Computed values

With DFT-r2SCAN, we obtain for Ca1 Ga2 O4 (P21/m, no. 11) an E_f of -2.42 eV atom⁻¹.

Calculations on Ge2 Se3 (R-3m, no. 166) with r²SCAN+D4 (remark: without scattering by electrons; metallic, and in good metals electrons carry most of the heat; the lattice part leaves out scattering by electrons, so may be too high) yield a κ_lat along the a axis at 300 K from the phonon Boltzmann equation in r2SCAN of 3.81 W/(m K), a b-axis lattice thermal conductivity at 300 K from the Boltzmann transport equation with r2SCAN of 3.81 W/(m K), a phonon thermal conductivity along the c axis at 300 K from r2SCAN Boltzmann transport calculations of 0.68 W/(m K), an isotropic average of the lattice thermal conductivity tensor at 300 K without isotopic disorder (phonon Boltzmann equation, r2SCAN meta-GGA) of 2.80 W/(m K) and a highest directional κL at 300 K (r2SCAN+vdW) of 3.8 W/(m K).

With DFT-r2SCAN, we obtain for Ge4 O10 Ti1 (P-1, no. 2) a net magnetic moment μ of 0.00 Bohr magnetons per atom.

Calculations on BaMg5In2 (Immm) (spin-orbit: if heavy) with linear response in r²SCAN yield a λ of 0.30.